Compound & Symmetry & Case & Method & Remark & Result \\
\hline
trigonal B$_{6}$N$_{3}$AsP$_{2}$ & #157 & - & PET-OMat-S (machine-learned potential) & - & enthalpy of formation -0.13 eV atom⁻¹ \\
orthorhombic sodium molybdate (Na$_{2}$MoO$_{4}$) & #63 & at the lattice parameters of Na$_{2}$CrO$_{4}$ & GGA-PBE & - & lowest zone-centre optic mode frequency (negative when imaginary) 26.48 cm-1 \\
trigonal In$_{2}$NP & #156 & - & GGA-PBE & - & average volume per atom 21.0 Å^3/atom \\
orthorhombic Pt-Pd-Ni compound PtPd$_{2}$Ni & #25 & - & r2SCAN+rVV10 & - & density of electronic states g(E) within roughly 0.2 eV on either side of the Fermi level 1.047 states/eV per atom; mean Fermi speed 3.215 10⁵ m/s; spin polarisation near the Fermi level -58.68 %; largest on-site spin moment 1.023 μB \\
orthorhombic ZrTi$_{3}$Si$_{4}$ (zirconium titanium silicide) & #25 & - & GGA-PBEsol & doubtful & density of electronic states g(E) within roughly 0.2 eV on either side of the Fermi level 0.477 states/eV per atom \\
monoclinic Sn$_{3}$GeSi$_{2}$N$_{8}$ & #6 & - & GGA-PBEsol & - & calculated band-gap energy 1.20 eV \\
tetragonal PbSnHf$_{2}$O$_{6}$ (lead tin hafnium oxide) & #123 & - & GGA-PBEsol & - & lowest zone-centre optic mode frequency (negative when imaginary) -152.3 cm-1 \\
monoclinic CoZn$_{5}$O$_{6}$ (cobalt zinc oxide) & #8 & - & MACE-MPA-0 (machine-learned potential) & not the ground state & bulk elastic modulus 131 GPa \\
trigonal Al$_{3}$PAsSb & #156 & - & PBE+D3 & - & direction-averaged hole mass m$_{h}$ (harmonic mean) 0.248 mₑ \\
alpha-tungsten(VI) oxide & #129 & biaxial ε$_{∥}$ = -1%, (100) plane & r²SCAN & doubtful & direction-averaged hole mass m$_{h}$ (harmonic mean) 1.615 mₑ \\
rhombohedral SnZnTe$_{2}$ (tin zinc telluride) & #166 & - & PET-OMat-S (machine-learned potential) & - & average volume per atom 28.0 Å^3/atom \\
cubic lutetium hexaboride (LuB$_{6}$) & #221 & - & GGA-PBEsol & - & bulk elastic modulus 179 GPa \\
monoclinic aluminium phosphate (AlPO$_{4}$) & #4 & biaxial ε$_{∥}$ = +3%, (010) plane & DFT-LDA & - & E$_{strained}$ − E$_{unstrained}$ 4.014 meV/atom; mean biaxial stress (tension positive) 1.579 GPa \\
B2 PdIn & - & - & GGA-PBE & - & average volume per atom 18.1 Å^3/atom \\
orthorhombic zirconium digermanide (ZrGe$_{2}$) & #63 & uniaxially strained by +3.6% along [100] & GGA-PBE & - & density of electronic states g(E) within roughly 0.2 eV on either side of the Fermi level 0.271 states/eV per atom \\
Sb4SeS & P-3m1 & on the lattice of Bi4SeS & optB88-vdW & - & calculated band-gap energy 0.00 eV \\
Be3Ti & R-3m & +1.6% uniaxial strain along [11-20] & CHGNet 0.3.0 (machine-learned potential) & - & average volume per atom 10.3 Å^3/atom \\
trigonal Ga$_{6}$P$_{5}$As & #156 & +2% equibiaxial strain in (0001), other strain components zero & r²SCAN & - & calculated band-gap energy 1.04 eV \\
SnGe$_{3}$Se$_{4}$ & - & 2D slab, biaxially strained in plane by +1.6% & PBE+SOC & - & average electron effective mass 0.22 mₑ \\
rhombohedral Y$_{2}$AlInN$_{4}$ (yttrium aluminum indium nitride) & #160 & - & LAK & - & calculated smallest valence-to-conduction band gap at the same k-point 2.003 eV \\
orthorhombic In$_{2}$Ga$_{2}$PSb$_{3}$ & #38 & biaxial ε$_{∥}$ = +2.4%, (001) plane & r2SCAN+D3(BJ) & - & E$_{strained}$ − E$_{unstrained}$ 7.887 meV/atom; mean biaxial stress (tension positive) 1.756 GPa \\
GeZrO4 & P-4m2 & - & GGA-PBE & - & enthalpy of formation -2.27 eV atom⁻¹ \\
tetragonal Fe-Ni compound Fe$_{3}$Ni$_{2}$ & #123 & biaxial ε$_{∥}$ = +2%, (001) plane & GGA-PBEsol & - & (001) out-of-plane strain -1.956 % \\
monoclinic CoPtSi$_{2}$ (cobalt platinum silicide) & #4 & biaxial ε$_{∥}$ = +2.25%, (010) plane & MS2 & - & density of electronic states g(E) within roughly 0.2 eV on either side of the Fermi level 0.355 states/eV per atom \\